Task: estimate the DFT-PBEsol result for ScFe6Ge4 (R-3m, No. 166) (spins 120° order).
Answer: D(E) averaged from about 0.4 eV below to about 0.4 eV above EF 1.228 states/eV per atom, largest atomic spin magnetic moment 1.423 μ_B and energy relative to the FM-initialized state 157.6 meV per Fe atom

Task: estimate the MVS result for W2Se (C2/m, No. 12).
Answer: D(E) averaged from about 0.4 eV below to about 0.4 eV above EF 0.488 states/eV per atom

Task: estimate the r²SCAN+rVV10 result for C4H6Te4 (P21/c, No. 14).
Answer: D(E) averaged from about 0.4 eV below to about 0.4 eV above EF 0.114 states/eV per atom

Q: What does DFT-r2SCAN give for Au3Ag2Zn (Cmmm, No. 65) (-0.5% uniaxial strain along [100])?
A: The D(E) averaged from about 0.4 eV below to about 0.4 eV above EF is 0.261 states/eV per atom, the energy relative to the unstrained structure is 0.079 meV per atom and the longitudinal stress in uniaxial tension (+) or compression (−) is -0.122 GPa.

Task: estimate the DFT-PBEsol result for Sc2RuAu (Pm-3m, No. 221).
Answer: D(E) averaged from about 0.4 eV below to about 0.4 eV above EF 0.528 states/eV per atom

Task: estimate the DFT-r2SCAN result for Ge6Si5C3 (Cm, No. 8) (at 8 GPa).
Answer: D(E) averaged from about 0.4 eV below to about 0.4 eV above EF 0.059 states/eV per atom

Q: What does r²SCAN-L give for UCo2Si2 (Fmmm, No. 69)?
A: The D(E) averaged from about 0.4 eV below to about 0.4 eV above EF is 0.815 states/eV per atom, the electron spin polarization in an energy window around EF is 23.24 % and the largest atomic spin magnetic moment is 2.009 μ_B.

Q: What does DFT-PBEsol give for Au4Sn2BiSb (Cccm, No. 66)?
A: The D(E) averaged from about 0.4 eV below to about 0.4 eV above EF is 0.461 states/eV per atom and the energy relative to the ordered I4/mmm structure is -0.729 meV per atom.

Q: What does DFT-HSE06 give for Ir2Pt2Ni3Al7 (P4/mmm)?
A: The D(E) averaged from about 0.4 eV below to about 0.4 eV above EF is 0.246 states/eV per atom.

Q: What does HISS give for MnFe2Ni2Ir7 (Cmm2)?
A: The D(E) averaged from about 0.4 eV below to about 0.4 eV above EF is 0.427 states/eV per atom, the electron spin polarization in an energy window around EF is 1.19 % and the largest atomic spin magnetic moment is 4.230 μ_B.

Q: What does DFT-PBEsol give for Ta3Pb (I-42m, No. 121) (-4.5% biaxial strain in the (110) plane, other dimensions held)?
A: The D(E) averaged from about 0.4 eV below to about 0.4 eV above EF is 0.647 states/eV per atom, the energy relative to the unstrained structure is 97.52 meV per atom and the mean biaxial stress (tension positive) is -18.94 GPa.

Task: estimate the DFT-r2SCAN result for TiMo2AlC2 (P63/mmc).
Answer: D(E) averaged from about 0.4 eV below to about 0.4 eV above EF 0.429 states/eV per atom, VRH shear modulus G 140.6 GPa, E_VRH 351.2 GPa, elastic constant C11 410.5 GPa, elastic constant C12 158.8 GPa and elastic constant C13 141.7 GPa

Q: What does DFT-PBEsol give for NiTi (P31m, No. 157)?
A: The D(E) averaged from about 0.4 eV below to about 0.4 eV above EF is 1.171 states/eV per atom and the largest atomic spin magnetic moment is 0.002 μ_B.

Q: What does r²SCAN+rVV10 give for TaCoSi (P-42m, No. 111)?
A: The D(E) averaged from about 0.4 eV below to about 0.4 eV above EF is 0.338 states/eV per atom and the energy relative to the ordered F-43m structure is 367.8 meV per atom.

Task: estimate the GAM result for Co5Al7 (Amm2, No. 38) (+1.5% shear strain between [100] and [010]).
Answer: D(E) averaged from about 0.4 eV below to about 0.4 eV above EF 0.852 states/eV per atom, electron spin polarization in an energy window around EF -43.34 % and largest atomic spin magnetic moment 1.195 μ_B

Task: estimate the vdW-DF2 result for Au9CuAg2 (Cmmm, No. 65).
Answer: D(E) averaged from about 0.4 eV below to about 0.4 eV above EF 0.274 states/eV per atom

Task: estimate the DFT-PBEsol result for U3ReO12 (Im-3m) (+2.25% biaxial strain in the (110) plane) (remark: doubtful).
Answer: D(E) averaged from about 0.4 eV below to about 0.4 eV above EF 0.938 states/eV per atom and electron spin polarization in an energy window around EF 10.28 %

Task: estimate the rev-vdW-DF2 result for AuGaP2Se6 (P-31c, No. 163).
Answer: D(E) averaged from about 0.4 eV below to about 0.4 eV above EF 0.300 states/eV per atom

Q: What does DFT (LDA) give for Cu2SnSeTe2 (Cmc21, No. 36)?
A: The D(E) averaged from about 0.4 eV below to about 0.4 eV above EF is 0.373 states/eV per atom.

Task: estimate the HSEsol result for 2H-TaS2 (P63/mmc).
Answer: D(E) averaged from about 0.4 eV below to about 0.4 eV above EF 0.528 states/eV per atom

Task: estimate the SOGGA result for ZrTi6C2N5 (Cm, No. 8) (-1% uniaxial strain along [010]).
Answer: D(E) averaged from about 0.4 eV below to about 0.4 eV above EF 0.340 states/eV per atom

Q: What does N12 give for Sc6Bi2SbSe3 (C2/m, No. 12)?
A: The D(E) averaged from about 0.4 eV below to about 0.4 eV above EF is 0.537 states/eV per atom.

Q: What does DFT-PBEsol give for Ru5Ni2Ge4 (P3m1, No. 156) (on the lattice of Co5Ni2Ge4)?
A: The D(E) averaged from about 0.4 eV below to about 0.4 eV above EF is 0.634 states/eV per atom.

Q: What does r²SCAN+rVV10 give for Ni2Si (Pnma) (+1% uniaxial strain along [010])?
A: The D(E) averaged from about 0.4 eV below to about 0.4 eV above EF is 0.399 states/eV per atom, the energy relative to the unstrained structure is 0.885 meV per atom and the longitudinal stress in uniaxial tension (+) or compression (−) is 2.556 GPa.

Q: What does DFT-HSE06 give for Hf3Co6B3Si2Ge (Fmm2) (-0.75% biaxial strain in the (001) plane)?
A: The D(E) averaged from about 0.4 eV below to about 0.4 eV above EF is 0.264 states/eV per atom, the energy relative to the unstrained structure is 1.787 meV per atom and the mean biaxial stress (tension positive) is -3.289 GPa.

Task: estimate the DFT-HSE06 result for VAu2 (Cmcm, No. 63) (-1.5% biaxial strain in the (001) plane).
Answer: D(E) averaged from about 0.4 eV below to about 0.4 eV above EF 0.300 states/eV per atom and largest atomic spin magnetic moment 2.354 μ_B

Q: What does DFT-r2SCAN give for Ag2SnBiTe4 (P2/m, No. 10)?
A: The D(E) averaged from about 0.4 eV below to about 0.4 eV above EF is 0.268 states/eV per atom.

Task: estimate the AM05 result for Y5Ti3N8 (R-3m) (+0.8% uniaxial strain along [1-100]).
Answer: D(E) averaged from about 0.4 eV below to about 0.4 eV above EF 0.285 states/eV per atom

Q: What does GW (G₀W₀@PBEsol) give for cobalt metal (Co) (Fm-3m, No. 225) (spins up-up-down-down)?
A: The D(E) averaged from about 0.4 eV below to about 0.4 eV above EF is 2.323 states/eV per atom.

Q: What does r²SCAN+D3(BJ) give for Bi8TeSe3O2 (Pm, No. 6)?
A: The D(E) averaged from about 0.4 eV below to about 0.4 eV above EF is 0.209 states/eV per atom.

Task: estimate the r²SCAN+SOC result for La12Zn3Al (P4/mmm).
Answer: D(E) averaged from about 0.4 eV below to about 0.4 eV above EF 1.196 states/eV per atom

Q: What does DFT-HSE06 give for Ba6Bi3S2 (I4/mmm, No. 139)?
A: The D(E) averaged from about 0.4 eV below to about 0.4 eV above EF is 0.322 states/eV per atom.